Computed values

| Compound | Symmetry | System | Functional | Remark | Result |
|---|---|---|---|---|---|
| Pd2GeSi | Pmc21 | - | r2SCAN | - | computed band gap 0.00 eV |
| Zr2Au2C | R-3m | - | r2SCAN | - | density of states within about 0.2 eV of the Fermi level 0.401 states/eV per atom; shear modulus (Hill average) 60.01 GPa; Young's modulus (Hill average) 157.7 GPa; elastic constant C11 210.9 GPa; elastic constant C12 85.65 GPa; elastic constant C13 111.8 GPa |
| Sc2Ti2WAl3 | I-4m2 | - | r2SCAN | - | density 5.384 g/cm³; mean distance to the nearest neighbour 2.795 Å; lattice constant a 4.615 Å; lattice constant c 13.05 Å; mean distance from the W site to its 8 nearest neighbours 2.800 Å |
| Ti2MnIn | P4/mmm | - | r2SCAN | - | volume 16.0 Å³/atom |
| NaLa2TlTe4 | P2/m | - | HSE06 | - | volume 36.8 Å³/atom |
| Cs4F3Br | Pmmm | - | HSE06+BSE | - | binding energy of the lowest direct exciton 1.000 eV; energy of the lowest bright exciton 4.802 eV; refractive index at 589 nm with excitons 1.659 |
| Co2TiSi2 | I4/mmm | - | HSE06 | without LO-TO splitting | highest zone-center phonon 566 cm-1 |
| face-centered cubic Ag | - | under biaxial strain of +1.5% in the (111) plane | HSE06 | - | density of states within about 0.2 eV of the Fermi level 0.238 states/eV per atom; mean Fermi velocity 16.09 10⁵ m/s |
| CrMnAs2 | Pmn21 | under biaxial strain of +0.5% in the (100) plane | PBEsol | - | lattice constant a 3.226 Å; lattice constant b 5.590 Å; lattice constant c 6.141 Å; density 7.700 g/cm³; mean distance to the nearest neighbour 2.364 Å; shortest distance from Cr to its first shell of neighbours 2.363 Å |
| CS2 | Cmce | under biaxial strain of +1.5% in the (010) plane | LDA | doubtful: it relaxed to a cell whose proportions differ from the given one's by over 8% | volume 22.2 Å³/atom |
| Mg4SnO5 | I4 | - | r2SCAN | - | hole mass (harmonic mean over directions) 1.117 m_e |
| TiBrI2 | Ama2 | +2% uniaxial strain along [010] | M06-SX | - | largest spin moment on one atom 0.954 μB |